Simulation summary

| Formula | Symmetry | Case | Functional | Remark | Result |
|---|---|---|---|---|---|
| Hf8Ta | I4/mmm | - | PBEsol | - | average DOS within approximately ±0.2 eV of the Fermi level 1.425 states/eV per atom |
| V2Sb | I4/mmm | - | HSE06 | - | average DOS within approximately ±0.2 eV of the Fermi level 0.654 states/eV per atom; mean Fermi velocity ⟨vF⟩ 5.238 10⁵ m/s |
| CeRu2CP | Cmcm | +0.75% biaxial strain in the (001) plane | r2SCAN | doubtful: the average over energy may be far from the value at the Fermi level itself, and can even change the other way | average DOS within approximately ±0.2 eV of the Fermi level 1.087 states/eV per atom |
| TiPt2Al5 | I4/mmm | +2.4% [100] uniaxial strain, lateral dimensions fixed | r2SCAN | - | average DOS within approximately ±0.2 eV of the Fermi level 0.285 states/eV per atom; elastic strain energy 5.843 meV atom⁻¹; σ (uniaxial, tension positive) 5.064 GPa |